Computed values

nitrogen on the oxygen site near the Al₂O₃/GaN(0001) interface, 1.8 Å into the amorphous Al2O3 from interface 2, the N face, (000-1), of GaN against Al2O3, at a site bonded to 3 Al
functional: HISS
remark: one site in one model; shallow levels aren't counted; includes a wider rearrangement of the stack; the defect moves or rebonds away from this site
thermodynamically stable charge state for E_F at the GaN valence band maximum: 2 e
stable charge state for the Fermi level at the GaN conduction band minimum: -1 e

oxygen-vacancy–hydrogen complex near the interface of SiO₂-capped polar GaN, 1.4 Å into the amorphous SiO2 from interface 2, the N face, (000-1), of GaN against SiO2
functional: r2SCAN
remark: one site in one model; shallow levels aren't counted; the passivant doesn't stay bonded at the defect; a nearby site is lower; a lower state of another sort isn't counted; includes a wider rearrangement of the stack
thermodynamically stable charge state for E_F at the GaN valence band maximum: 3 e
stable charge state for the Fermi level at the GaN conduction band minimum: 1 e

N vacancy near the heterointerface of Al₀.₅Ga₀.₅N grown pseudomorphically on GaN(0001), 3.6 Å into the GaN from interface 2, the N face, (000-1), of GaN against Al0.5Ga0.5N, at a site bonded to 4 Ga
functional: HISS
remark: one site in one model; shallow levels aren't counted
thermodynamically stable charge state for E_F at the GaN valence band maximum: 3 e
stable charge state for the Fermi level at the GaN conduction band minimum: -1 e

N dangling bond (backed by two Si) with added F near the interface of Si₃N₄ on the polar faces of GaN, 1.8 Å into the amorphous Si3N4 from interface 2, the N face, (000-1), of GaN against Si3N4
functional: r2SCAN
remark: one site in one model; shallow levels aren't counted; a lower structure may be missing; the passivant doesn't stay bonded at the defect; the defect moves or rebonds away from this site; the carrier is trapped on other atoms nearby
thermodynamically stable charge state for E_F at the GaN valence band maximum: 1 e
stable charge state for the Fermi level at the GaN conduction band minimum: -2 e

N dangling bond (backed by three Ga) near the interface of HfO₂ on GaN(0001), 1.3 Å into the GaN from interface 2, the N face, (000-1), of GaN against HfO2
functional: r2SCAN
remark: one site in one model; shallow levels aren't counted
thermodynamically stable charge state for E_F at the GaN valence band maximum: 0.00 e